- amorphous InGaZnO4 (cooled at 270 K/ps), O atom (bonded to 2 Ga and 1 Zn; 3.41 Å from the defect) at an O vacancy holding one H (charge -1; as H on metal; the missing O was bonded to 1 In and 3 Zn; nearest metals In at 1.6 Å, In at 1.8 Å, Zn at 2.0 Å, Zn at 3.6 Å and In at 3.9 Å): HSE06 on r2SCAN geometries (remark: such values missed their lab check; a learned potential made the glass; metals trap two of the electrons, and in HSE06 such forms are almost never as stable as charge +1; includes a lasting rearrangement of the glass) ¹⁷O NMR quadrupolar coupling parameter C_Q 5.75 MHz
- bare Cu(111), reaction Ru(tmm)(CO)3 → Ru(tmm)(CO)2* + CO* (Ru(tmm)(CO)3 = tricarbonyl(trimethylenemethane)ruthenium) at a full inhibitor layer of pyridine (bound by pyridine → C5H4N* + ½ H2; 4.7 per nm²), less one molecule per cell,, 1.48 nm² cell, gas at 10 Pa: transition-state theory on optB88-vdW//r2SCAN+rVV10 (remark: not checked against measurements; an unconfirmed saddle; the inhibitors move aside, over an unknown barrier; with estimated vibrations) Arrhenius activation energy for reaction from the adsorbed state (250 °C) 2.08 eV, lg(k/s⁻¹) for the reaction starting from the adsorbed state, 250 °C -7.0, log10 kr (reverse reaction, kr in s⁻¹) at 250 °C 10.3, log10(forward TOF / s⁻¹) at 250 °C, without the back reaction -14.3
- clean Si(100)-p(2×2) buckled-dimer surface after addition of 10.2 H atoms per nm², recoil ejection of SiH2 from the surface, outward momentum normal to the surface imparted to the entire SiH₂ moiety, attached via 2 Si–Si bonds with its Si lying 1.27 Å beneath the topmost atom, 1.18 nm² simulation cell, 0 K: RPBE on r2SCAN geometries (remark: the same calculation in r2SCAN missed its lab check on differences between elements' cohesive energies) frozen-geometry removal energy E_rem of neutral SiH₂ 4.39 eV
- gas-phase ion-pair formation e⁻ + Ir(thd)(CO)2 → Ir(CO)2⁻ + thd⁺ (rearranged) + e⁻, thd: 2,2,6,6-tetramethyl-3,5-heptanedionato: ωB97M-V//ωB97X-D3(BJ) (remark: not checked against measurements) 0 K thermochemical threshold energy 8.91 eV
- 4H-SiC [P6₃mc, hexagonal], osmium incorporated on the silicon sublattice (Os_{Si}), most stable geometry for each charge state: DD-r2SCAN (remark: its two charges lie on unlike sites or axes; not checked against measurements) E(+1/0) - E_VBM 1.20 eV, pressure coefficient of ε(+1/0) − EV 4 meV/GPa, pressure dependence of the (+1/0) level depth below EC, d(EC − ET)/dP -1 meV/GPa
- In1 P1 [F-43m, cubic], stretched along [100] with all other stress components relaxed to a constant 4 GPa hydrostatic pressure, stress and strain in excess of their hydrostatic values: RPBE (remark: not checked against measurements; in r2SCAN an instability sets in before the peak) tensile σ_ideal (first true-stress peak) 18.7 GPa, engineering tensile strain at peak stress 32.5 %
- aqueous conversion of C4H5O5⁻ (singlet, closed by a hydrogen bond from an acidic OH to another of its oxygens, protonated at alcohol O and carboxyl O) to C4H5O5⁻ (singlet, protonated at alcohol O and carboxyl O), ligand, in any protonation state: L-malate: ωB97M-V/SMD//B3LYP-D4 with no outer waters (remark: not checked against measurements) ΔG° at 25 °C 13.6 kJ mol⁻¹
- monoclinic HfO₂, interstitial nickel (Niᵢ): DD-RSH-CAM (remark: a lower state may be missing; a further charge may be stable; the carriers may be the host's own; a charge may not be stable; this method missed its lab check) most positive stable charge 4 e
- Y-substituted polar orthorhombic Hf₀.₅Zr₀.₅O₂ with Y on 6.25% of cation sites and 1.56% of the O sites vacant to compensate it, epitaxially strained to the (111) plane of the polar phase at -3% biaxial strain, in its own lowest-energy orientation, single Hf₁₅Zr₁₅Y₂O₆₃ SQS: DFT (r2SCAN) (remark: not checked against measurements) relative energy with respect to the ferroelectric Pca2_1 film -1.2 meV per formula unit
- the reaction PF2* → PF* + F* on Al-terminated RuAl(100): r2SCAN+rVV10//rev-vdW-DF2 (remark: the same calculation in rev-vdW-DF2 missed its lab check; further bonds break past the saddle) activation barrier relative to the adsorbed reactant 0.20 eV
- reaction cyclo[CH2CH2CH2CHCH]* → cyclo[CH2CH2CHCHCH]* + H* on Si-terminated C49-TiSi2(021) (axes a < c < b): rev-vdW-DF2 (remark: this method missed its lab check) activation barrier relative to the adsorbed reactant 1.26 eV, ETS − E(gas-phase reactant) 0.01 eV
- amorphous SiO₂ with 4.1×10¹⁴ OH/cm², full inhibitor layer of 3-hexyne (bound by hexyne + H* → C6H11*), 1.45 nm² surface unit cell, packing density 3.4 molecules/nm²: r2SCAN+rVV10 (remark: one patch of a glass that a learned potential made; the slab has a lower form; this layer may not form) highest occupied state of the slab referenced to the vacuum level -4.95 eV, energy of the slab's lowest empty electronic level with the vacuum level at zero -1.13 eV
- amorphous Al2O3 with 7.2 OH per nm², H2O adsorbed on a full inhibitor layer of butylphosphonic acid (bound by BuPO3H2 + OH* → PC4H10O3* + H2O; 5.4 per nm²), 1.11 nm² cell: ωB97M-V//r2SCAN+rVV10 (remark: r2SCAN+rVV10 missed its lab check on layers' densities and losses; one patch of a glass that a learned potential made; the reference surface relaxed to a lower form; the slab has a lower form) adsorption energy for molecular (undissociated) adsorption, negative if favourable -0.51 eV
- Ni(iPr-amd) adsorbed on Ni-terminated δ-Ni2Si(100) (axes b < a < c), iPr-amd: N,N'-diisopropylacetamidinate: rev-vdW-DF2 max. C-N bond length (adsorbate) 1.51 angstrom
- Zr in place of Hf at the head-to-tail 90° domain wall on (011) in polar orthorhombic (Pca21) HfO2, a twin that exchanges b and c, by the operation (a,c,b), charge 0, defect at (0.5, 0.5, 0) of the non-polar parent's cell, one defect per 74 Å² of wall: r2SCAN on r2SCAN+rVV10 geometries (remark: not checked against measurements) domain-wall binding energy of the defect (positive = bound) 0.050 eV, magnitude of the energy change of the defect from one domain to the other 0.000 eV
- an interstitial H2 molecule in amorphous In2O3, mean over sites beside voids, Fermi level at the conduction band minimum, against H2 gas: HISS (remark: a learned potential made the glass; not checked against measurements) formation energy E_f of the intact H₂ molecule with charge 0 0.18 eV
- β-Si₃N₄ [P6₃/m, hexagonal], interstitial oxygen adjacent to interstitial oxygen (Oᵢ–Oᵢ), charge -1, spin 1/2, about C1 symmetry, nucleus: Si with 4 N at 1.72 to 1.75 Å, 2.65 Å from the atom with the most spin: DD-PBE0 on HSE06 geometries (remark: the isotropic part lacks core polarization) isotropic hyperfine interaction with the ²⁹Si nucleus -54.7 MHz, anisotropic ²⁹Si hyperfine constant b (A∥ = a + 2b) -4.81 MHz
- transition state of the gas-phase ligand exchange Ir(acac)(cod) + AlH3 → IrH(cod) + AlH2(acac), singlet path, step 2 of 2; acac: acetylacetonate, cod: 1,5-cyclooctadiene: ωB97X-D3(BJ) magnitude of the imaginary vibrational frequency 59 cm⁻¹, internuclear distance R(Ir–Al) of the additional bond between the two reactant fragments 2.43 angstrom, Mayer bond order of the additional Ir–Al bond between the two reactants 0.58, internuclear distance R(Ir–H) of the additional bond between the two reactant fragments 1.72 angstrom, Mayer bond order of the additional Ir–H bond between the two reactants 0.48, Hirshfeld partial charge summed over the first reactant's atoms -0.13 e
- OH-covered Cu₂O(100) (5.6 bridging OH per nm²), a model for native Cu oxide, 1.43 nm² supercell: HSE06-D3(BJ)//r2SCAN+rVV10 highest occupied state of the slab referenced to the vacuum level -4.90 eV, energy of the slab's lowest empty electronic level with the vacuum level at zero -2.51 eV
- gas-phase dissociation Al(Me-amd)⁻ → Al + Me-amd⁻, Me-amd: N,N'-dimethylacetamidinato: ωB97M-V//ωB97X-D3(BJ) (remark: not checked against measurements; the ion is at best metastable; a dipole-bound anion wouldn't show in this basis) dissociation energy at 0 K 2.27 eV
- amorphous In-Ga-Zn oxide (In:Ga:Zn = 2:1:1), hydroxyl's O at interstitial H (charge +1): r2SCAN ΔSCF (remark: a learned potential made the glass; some sites aren't minima in HSE06; some sites include a lasting rearrangement of the glass) O 1s ΔBE spread (1σ over 27 sites) 0.35 eV
- CCHCHCHCHCC adsorbed on Mo(110): RPBE//rev-vdW-DF2 (remark: the same calculation in rev-vdW-DF2 missed its lab check) E_f (vs. CH₄(g), H₂(g)) 7.71 eV
- TS geometry for migration of atomic carbon into Pd(111), carbon coverage 1.7 nm⁻², connecting the most favorable sites at most 2.15 Å and 2.15–4.3 Å beneath the surface: rev-vdW-DF2 largest host-lattice atomic displacement u_max 0.23 angstrom, elastic strain energy stored in the host lattice 0.71 eV
- hydroxylated wz-ZnO(0001) (5.6 μ-OH nm⁻²), surface Zn atom (bonded to 3 O, and to Cl of the adsorbate; 1.4 Å below the adsorbate-free surface's top heavy atom) beside intact adsorbed MoO2Cl2, at a coverage of 0.92/nm²: r2SCAN ΔSCF on r2SCAN+rVV10 geometries (remark: its lab check passed, but had no case like this; the slab has an unscreened polarization field; partly dissociated, with a bond stretched by over 18%; the slab's own field lowers the top's lines by roughly 0.2 eV against the substrate's; a bond of the surface opens) Zn 2p3/2 chemical shift referenced to the substrate's own Zn 2p3/2 line 0.71 eV, ΔBE_initial(Zn 2p3/2) vs. substrate peak 0.71 eV
- 3C-SiC (F-43m) with Te on 3.12% of the C sites (1.5×10²¹ cm⁻³), periodic array of neutral dopants, at the undoped r2SCAN lattice, no spin-orbit coupling: TASK on r2SCAN geometries (remark: the same calculation in HSE06 missed its lab check) rigid-band electron optical effective mass of the undoped host at equal carrier density 0.385 m₀, unscreened plasmon energy of the undoped host at matched electron density in the rigid-band approximation (RBA) 3.29 eV
- rutile SnO₂ [P4₂/mnm, tetragonal], zinc incorporated on the tin sublattice (Zn_{Sn}), most stable geometry for each charge state: DD-r2SCAN (remark: the supercell may bias an open shell's anisotropy; not checked against measurements) linear strain dependence of the formation energy under in-plane biaxial tension on (001), defect charge -1, Fermi level pinned at the valence band edge -73 meV/%, ∂E_form/∂ε for [100] uniaxial loading with free lateral relaxation, tensile strain positive, charge -1, Fermi energy at the VBM -14 meV/%
- clean W(110), reaction Mo(C6H6)2 → Mo(C6H6)* + C6H6*, at a gas pressure of 10 Pa, in a 1.13 nm² simulation cell: transition-state theory on optB88-vdW//r2SCAN+rVV10 (remark: r2SCAN+rVV10 missed its lab check on sticking probabilities; a higher saddle may lie on the way; a structure isn't fully relaxed; crowded by its periodic images; the adsorbed molecule has a nearly broken bond; with estimated vibrations) base-10 logarithm of the per-site net rate in s⁻¹ at 150 °C, assuming no competing reactions -2.0, base-10 logarithm of the per-site net rate in s⁻¹ at 250 °C, assuming no competing reactions 1.0, base-10 logarithm of the per-site net rate in s⁻¹ at 350 °C, assuming no competing reactions 3.0, base-10 logarithm of the per-site net rate in s⁻¹ at 450 °C, assuming no competing reactions 4.0
- loss of one O atom from adsorbed OSiO to the surface, forming SiO* and O*, on Si-terminated Mo₃Si(110): harmonic transition-state theory on optB88-vdW//rev-vdW-DF2 (remark: the same calculation in rev-vdW-DF2 missed its lab check on barriers) log10 k_fwd (s⁻¹) at 200 °C 2.1, log10 k_fwd (s⁻¹) at 300 °C 4.0, log10 k_fwd (s⁻¹) at 400 °C 5.4, log10 of the reverse rate constant in s⁻¹ at 300 °C, per site at unit coverages 8.5
- Ge, interstitial zinc (Znᵢ), charge-neutral: DFT-PBEsol (remark: from a small supercell, whose images affect the defect strongly; the host's gap nearly or wholly closes in this functional; sensitive to a small gap between the defect's levels) isotropic on-site force constant of Zn 4.3 eV/Å²
- P at the Σ9 (221)[1-10] symmetric tilt grain boundary in fcc Rh, substituting for Rh 0.9 Å from the boundary plane, one solute atom per 0.87 nm²: DFT (r2SCAN) (remark: this method missed its lab check; the solute relaxes over 1 Å off that site) energy change on moving the solute from a substitutional site in bulk Rh to the segregation site -0.63 eV
- the gas-phase dissociative electron attachment e⁻ + ReO3H → ReO2H⁻ + O: ωB97M-V//ωB97X-D3(BJ) (remark: not checked against measurements) 0 K thermochemical threshold energy 3.89 eV
- loss of neutral TaCl₄ on electron ionization of gaseous TaCl₄(OSiH₃) to leave a rearranged SiH₃O⁺ cation and 2 free electrons: ωB97M-V//ωB97X-D3(BJ) (remark: not checked against measurements) 0 K thermochemical threshold energy 10.76 eV